With PBEsol+SOC, we obtain for hexagonal Ge6 Mn6 Zr1 (P6/mmm) (spins parallel) a net spin moment of 0.89 μ_B/atom.